r²SCAN+U predicts that NiPtSnO6 (space group P42nm) has a worst-axis ρ_0λ of 927 ×10⁻¹⁶ Ω m².

r2SCAN meta-GGA predicts that intermetallic ScHfRh (space group P4/nmm, tetragonal) has a worst-axis ρ_0λ of 27.6 ×10⁻¹⁶ Ω m² and a transport spin polarization of 43 %.

r2SCAN meta-GGA gives BaMgPt2Ga2 (space group P-3m1) a worst-axis ρ_0λ of 75.2 ×10⁻¹⁶ Ω m².

r2SCAN meta-GGA predicts that Sr2Pt3GaSi4 (space group P-4m2) has a worst-axis ρ_0λ of 32.1 ×10⁻¹⁶ Ω m².

r2SCAN meta-GGA gives intermetallic Zn7In6 (space group R-3m, rhombohedral) a worst-axis ρ_0λ of 14.3 ×10⁻¹⁶ Ω m².

r2SCAN meta-GGA gives intermetallic Y2Pd2In3 (space group C2/m, monoclinic) a worst-axis ρ_0λ of 18.8 ×10⁻¹⁶ Ω m².

r2SCAN meta-GGA gives Li3PaPu2S6 (lithium protactinium plutonium sulfide) (space group C2/m, monoclinic) a worst-axis ρ_0λ of 241 ×10⁻¹⁶ Ω m² and a transport spin polarization of 100 %.

r2SCAN meta-GGA gives intermetallic Sc2NiSn (space group P2_1/m, monoclinic) a worst-axis ρ_0λ of 53.1 ×10⁻¹⁶ Ω m².

r2SCAN meta-GGA gives Sc2RuPdGa4 (space group Amm2) a worst-axis ρ_0λ of 19.6 ×10⁻¹⁶ Ω m².

r2SCAN meta-GGA predicts that Pd12In3Bi (space group P4/mmm) has a worst-axis ρ_0λ of 20.2 ×10⁻¹⁶ Ω m².

r2SCAN meta-GGA gives Sc6Fe2Ge (space group Immm) a worst-axis ρ_0λ of 67.5 ×10⁻¹⁶ Ω m² and a transport spin polarization of 26 %.

r2SCAN meta-GGA predicts that intermetallic Ti2Nb3Cu2 (space group C2/m, monoclinic) has a worst-axis ρ_0λ of 15.7 ×10⁻¹⁶ Ω m² and a transport spin polarization of 1 %.